Calculated properties

At the r2SCAN+rVV10 level, Y₆NiBi₂ (space group P6̄2m) shows an electrons per atom (filled shells, Y 4d) of 2.1, a band centre from the Fermi level (filled shells, Y 4d) of -1.69 eV, an electrons per atom (filled shells, Ni 3d) of 8.8, a band centre from the Fermi level (filled shells, Ni 3d) of -1.94 eV, an electrons per atom (filled shells, Bi 6s) of 1.6 and a band centre from the Fermi level (filled shells, Bi 6s) of -11.46 eV.